orthorhombic LiCoCl₃ in Cmc2₁, orthorhombic (FM spin arrangement) was studied in PBE0, where its magnetic moment per atom equals 0.6 μB/atom.
rhombohedral Co₃Ni₄ in R3, rhombohedral (under +4.5% shear between [11̄00] and [0001]) was studied in PBEsol, where its magnetic moment per atom equals 1.0 μB/atom.
Within r2SCAN+rVV10, monoclinic NaLiMnS₂ in Cm, monoclinic is found to have a magnetic moment per atom of 0.0 μB/atom.
trigonal TlCdCrBr₆ in P312, trigonal was studied in HSE06, where its magnetic moment per atom equals 0.3 μB/atom.